Calculated properties

crystal & symmetry & case & method & remark & result \\
\hline
thermal ALD of IrSi on Si-terminated IrSi(011) (axes b < a < c) from IrF6, then SiH4, then H2 & - & doses: 10 Pa for 2 s then 100 Pa for 10 s then 100 Pa for 10 s, with 5 s purges & a mean-field microkinetic model on rev-vdW-DF2 (worse than guessing on published processes) & this model missed its lab check; saturation is unsure, as dense layers rebuild the surface; by-products leave only because the model's crowding weakens their binding; self-limited growth, off the film's composition; the amount may depend on the film's assumed reach & net GPC (Ir, 100 °C) 3.0 atoms/nm²; net GPC (Si, 100 °C) 5.0 atoms/nm²; net GPC (Ir, 200 °C) 5.2 atoms/nm²; net GPC (Si, 200 °C) 8.6 atoms/nm²; net GPC (Ir, 300 °C) 16 atoms/nm²; net GPC (Si, 300 °C) 26 atoms/nm² \\
the gas-phase ion-pair formation e⁻ + PbCl4 → PbCl3⁺ + Cl⁻ + e⁻ & - & - & B2GP-PLYP-D3(BJ)//ωB97X-D3(BJ) & not checked against measurements & thermodynamic threshold (T = 0 K) 8.23 eV \\
amorphous In-Ga-Zn oxide (In:Ga:Zn = 4:2:3) & - & O atom (bonded to 2 In and 2 Zn; 3.57 Å from the defect) at an O vacancy holding two H (charge +2; as one H on metal and a hydroxyl; the missing O was bonded to 4 In; nearest metals In at 2.1 Å, In at 2.3 Å, In at 2.6 Å, In at 2.6 Å and In at 3.3 Å) & HSE06 on r2SCAN geometries & such values missed their lab check; a learned potential made the glass & ¹⁷O NMR quadrupolar coupling parameter C_Q -4.59 MHz \\
reaction H$_2$O + Si(GeH$_3$)$_3$(OSiH$_3$) → Si(OH)(GeH$_3$)$_2$(OSiH$_3$) + GeH$_4$ in aqueous solution & - & 1 M undissociated species in pure water, implicit solvent only & LC-ωPBE-D3(BJ)/SMD//B3LYP-D4 & checked against only a few measurements & ΔG of reaction (25 °C) -75.3 kJ mol⁻¹ \\
the gas-phase reaction [GaMe2(OtBu)]2 → 2 GaMe2(OtBu) & - & - & a collision-limit estimate on ωB97M(2)//PBE0-D3(BJ) & not checked against measurements & upper limit of log10 k∞ (k∞ in s⁻¹) at 200 °C -0.6; upper limit of log10 k∞ (k∞ in s⁻¹) at 300 °C 3.2; upper limit of log10 k∞ (k∞ in s⁻¹) at 400 °C 5.8 \\
cubic cobalt disilicide & Fm$\bar{3}$m, No. 225 & fluorite lattice, stretched by the same strain in all directions in the (100) plane, thickness free to change & DFT-r2SCAN & not checked against measurements; in r2SCAN an instability sets in before the peak & theoretical strength σ$_{th}$ under biaxial loading (first maximum of true stress vs. strain) 32.4 GPa; biaxial engineering strain ε$_{peak}$ corresponding to the peak stress 24 %; ideal-strength-to-biaxial-modulus ratio 0.141 \\
2-atom Pt cluster on Ru(0001), with a full layer of H in fcc hollows & - & most stable isomer identified, with any surface reaction & r2SCAN+rVV10 & it reacts with the surface, and a lower structure may well be missing & closest Pt···Pt contact within the cluster 2.68 Å; nearest-neighbor distance to a surface H atom 1.56 Å; cluster net charge from Bader analysis -0.14 e; net Hirshfeld spin moment of the cluster 0.0 μB; adhesion energy relative to the free cluster frozen in its supported geometry (positive = bound) 7.91 eV \\
the gas-phase reaction [BMe2I]2 → 2 BMe2I & - & - & PBE0-D3(BJ) & not checked against measurements & enthalpy change of dissociation at 298 K 17.0 kJ mol⁻¹; ΔS$_{rxn}$ at 298 K and 1 bar 210 J/(mol K) \\
T-phase (P4mm) PbTiO$_3$ (001) layer between two grounded Pt (001) contacts & - & 17 cation planes thick, ending in PbO, fcc Pt strained to fit the film, single domain, with Ba in place of all the outermost cations at its top interface & TASK on r2SCAN+rVV10 geometries & not checked against measurements; carriers spilled into the film in r2SCAN+rVV10, so barriers and fields reflect a pinned band edge, not the interface; an interface reacted & average electron barrier of the two contacts, poled up minus poled down -0.79 eV \\
wurtzite GaN & P63mc & F on N's site, neutral, F relaxed off the site, like an interstitial beside a vacancy, averaged over directions & HSE06 (partly with r2SCAN force constants) + T-matrix and Boltzmann transport & the same calculation in r2SCAN missed its lab check; rough, as an atom is too loosely held to be harmonic & phonon thermal conductivity at room temperature and a defect density of 1 × 10¹⁷ cm⁻³ 237 W/mK; phonon thermal conductivity at room temperature and a defect density of 1 × 10¹⁸ cm⁻³ 226 W/mK; k$_L$ (300 K, defect conc. 1e19 cm⁻³) 175 W/mK; lattice heat conductivity for 1 × 10²⁰ defects per cubic centimetre at room temperature 78.1 W/mK \\
amorphous 2:3:1 indium-gallium-zinc oxide & - & O atom (bonded to 2 In and 1 Ga at 1.80 to 2.18 Å), defect-free, melt-quenched sample 1 & r2SCAN with semicore states & such values missed their lab check; a learned potential made the glass & ¹⁷O NMR quadrupolar coupling parameter C_Q 4.13 MHz \\
amorphous 2:1:2 indium-gallium-zinc oxide & - & O atom (neighbours Zn at 2.05 Å (which has 4 O), Zn at 2.06 Å (4 O), In at 2.13 Å (5 O), In at 2.38 Å (5 O); 2.29 Å from the defect) at an O vacancy holding one H (charge +1; as H on metal; the missing O was bonded to 3 In and 1 Ga; nearest metals Ga at 1.8 Å, In at 2.4 Å, In at 2.5 Å, In at 2.5 Å and Ga at 3.6 Å) & r2SCAN ΔSCF & not checked against measurements; a learned potential made the glass; without the cell's charged background, about 0.2 eV higher per unit of positive charge & O 1s core-level binding energy shift relative to the O average in the defect-free film 0.00 eV \\
a-HfO$_2$ (6.7 OH/nm²) & - & reaction O-H* + Hf(MeCp)2Me(OMe) → O-Hf(MeCp)2(OMe)* + CH4 (Hf(MeCp)2Me(OMe) = methoxo(methyl)bis(methylcyclopentadienyl)hafnium) at a full inhibitor layer of (dimethylamino)trimethylsilane (bound by SiMe3(NMe2) + H* → SiC3H9* + C2H7N; 2.5 per nm²), 1.19 nm² slab cell, gas phase at 10 Pa & transition-state theory on HSE06-D3(BJ)//r2SCAN+rVV10 & not checked against measurements; a spectator ligand has slipped on or left its metal; a surface atom is drawn up, over an unknown barrier; one patch of a glass that a learned potential made; with estimated vibrations & log10 of the net rate per site in s⁻¹ at 150 °C, for this reaction in the absence of competing ones -25.9; log10 of the net rate per site in s⁻¹ at 250 °C, for this reaction in the absence of competing ones -21.8; log10 of the net rate per site in s⁻¹ at 350 °C, for this reaction in the absence of competing ones -19.1 \\
monoclinic Al$_7$BN$_8$ & Cm, No. 8 & interstitial Zn, alloy with an ordered atomic arrangement & r2SCAN with HSE06 band edges & a lower state may be missing; the guest may have taken a host atom's site; the host's gap may be too narrow & (2+/+) level relative to the valence band maximum 2.77 eV; (2+/+) level's depth below the conduction band minimum 2.31 eV; (+/0) level relative to the valence band maximum 3.50 eV; (+/0) level's depth below the conduction band minimum 1.59 eV \\
bare Cu(111) slab & - & methoxo(methyl)bis(methylcyclopentadienyl)hafnium adsorbed on a full inhibitor layer of 3-hexyne (bound by hexyne → C6H9* + ½ H2; 2.7 per nm²), 1.48 nm² slab cell, gas phase at 10 Pa & transition-state theory on optB88-vdW//r2SCAN+rVV10 & not checked against measurements; with estimated vibrations & log10 of the equilibrium fractional coverage by the intact molecule at 250 °C, ignoring reactions -7.0 \\
RhAl(100)-Rh (CsCl prototype), flat clean surface & - & 1×1 surface unit cell & r2SCAN + Boltzmann transport & this method missed its lab check on pure metals & diffusivity of surface scattering, 1 - p (0 if perfectly specular) 0.021; Δρ·d per surface, thick-film limit 0.88 μΩ cm nm; pre-relaxation diffuseness 1 - p of electron scattering (0 if perfectly specular) 0.022; resistivity increase due to surface scattering times film thickness, per surface, for thick films with specularity set to zero 41.83 μΩ cm nm \\
vacancy-compensated 12.5 cation% Y-doped ZrO$_2$ in the polar Pca21 structure (3.12% of O sites vacant, dopants grouped on neighbouring cation sites) & - & unstressed, Zr$_{28}$Y$_4$O$_{62}$ simulation cell, polarization switching of 32 f.u. along the lowest unconstrained path identified & DFT-r2SCAN & not checked against measurements; the polar phase is strongly distorted & transition-state energy for polarization switching, relative to the initial polar state 48.4 meV per formula unit \\
wurtzite-type Al$_{0.75}$Sc$_{0.25}$N containing Zr at 12.5% of cation sites and charge-balancing cation vacancies at 4.17% of cation sites & - & zero stress, one Al$_{28}$Sc$_{12}$Zr$_6$N$_{48}$ special quasirandom structure (SQS), single-domain & r2SCAN+rVV10 & not checked against measurements & piezoelectric tensor component e$_{33}$ 2.94 C m⁻²; piezoelectric tensor component e$_{31}$ -0.63 C m⁻²; piezoelectric tensor component e$_{15}$ -0.18 C m⁻²; e$_{31}$,f -2.46 C m⁻² \\
two-atom system of uncharged B and F in free space & - & lowest electronic state found, head-on collision, vs. center-of-mass energy & scalar-relativistic ωB97M-V & not checked against measurements & distance of closest approach at 1000 eV 0.2102 Å; distance of closest approach at 3000 eV 0.113 Å \\
gaseous Rh(thd)(CO)2⁺ & - & doublet, cation of: dicarbonyl(2,2,6,6-tetramethyl-3,5-heptanedionato)rhodium & ωB97X-D3(BJ) & - & Hirshfeld charge of the rhodium atom 0.58 e; Hirshfeld charge on the 2,2,6,6-tetramethyl-3,5-heptanedionato ligand 0.06 e; net charge on each carbonyl ligand from Hirshfeld population analysis 0.18 e; unpaired spin population on rhodium from Hirshfeld analysis 0.96; Hirshfeld spin population on the 2,2,6,6-tetramethyl-3,5-heptanedionato ligand 0.04; Hirshfeld spin population ρ$_s$ of each carbonyl 0.00 \\
vacant O site near the interface of orthorhombic-phase Hf$_{0.5}$Zr$_{0.5}$O$_2$(100) on amorphous SiO$_2$ & - & 1.8 Å into the amorphous SiO2 from interface 1, total charge 0, reaction: Si-Si + H2 → Si-H + H-Si & r2SCAN+rVV10 + transition-state theory with a kT/h prefactor & one path at one site in one model; the products have a lower arrangement; not checked against measurements & common logarithm of the zero-point-corrected back-reaction rate in s⁻¹ at 125 °C -10.8; common logarithm of the zero-point-corrected back-reaction rate in s⁻¹ at 400 °C -0.9 \\
undercoordinated C atom with three Si neighbours near the interface of 4H-SiC/SiO$_2$ on the polar faces of the 4H-SiC & - & 0.8 Å into the 4H-SiC from interface 2, the C face, (000-1), of 4H-SiC against SiO2, total charge 0, reaction: C-H + HCl → C-Cl + H2 & r2SCAN+rVV10 & one path at one site in one model; not checked against measurements & E$_{TS}$ − E$_{IS}$ 6.13 eV; reverse activation energy 3.80 eV; reaction energy, ΔE 2.34 eV \\
Si(100)-2×1 surface with one NH$_2$ and one H per dimer and all NH$_2$ groups aligned on one side of the row & - & reaction N-H* + ZrCl4 → N-ZrCl3* + HCl (first ligand exchange), cell area 1.18 nm² & rev-vdW-DF2//r2SCAN+rVV10 & not checked against measurements & binding energy of the reactant to the surface (negative if bound) -1.66 eV; E(separated products) − E(separated reactants) 0.03 eV; overall reaction energy at the most favourable site found (isolated reactants → isolated products) -0.05 eV; net energy change for adsorption plus surface reaction, starting from separated reactants and excluding product desorption -0.72 eV; energy of desorption of the volatile reaction product 0.75 eV \\
a-InGaZnO$_4$ (6.9 OH/nm²) & - & N atom (in a molecule with no bond to the surface; bonded to 2 C and Si; accepting an H bond from O) of intact adsorbed SiMe3(NMe2), coverage 0.86 × 10¹⁴ cm⁻² & PBEsol ΔSCF on r2SCAN+rVV10 geometries & its lab check passed, but had no case like this; one small patch, and a learned potential made the glass; the surface is metastable, as it has a lower form & N 1s binding energy (referenced to the vacuum level of the adsorbate-free surface, calibrated to one measured line) 403.73 eV \\